Calculated properties

rock-salt CrC by DFT (PBE) -> elastic constant C12 123.4 GPa, elastic constant C44 81.23 GPa, max. atomic spin moment m_s 1.466 μ_B, ν_H 0.300, isotropic aggregate V_P 7.966 km s⁻¹, isotropic aggregate V_S 4.260 km s⁻¹
Ti4TaW3C4 (Cm) by DFT (LDA) -> density of states within about 0.4 eV of the Fermi energy 0.651 states/eV per atom
orthorhombic TiBaO3, -1% (100) biaxial strain by DFT (PBEsol) -> calculated band gap 1.99 eV [measured: unstrained TiBaO3 (tetragonal, P4mm): band gap = 3.2 eV]
1T-SnSe2 (P-3m1), +1.5% biaxial strain in the (0001) plane by PBE+D3(BJ) -> lowest Γ-point phonon frequency excluding acoustic modes (imaginary reported as negative) 125.7 cm⁻¹